DFT results

formula  space group  system  theory  remark  formation energy [eV]
pyrite-type SiP2  Pa-3  neutral P vacancy, 24-atom cell, P-rich  PBEsol+D3(BJ)  doubtful: it includes the strain energy of another functional's geometry  2.4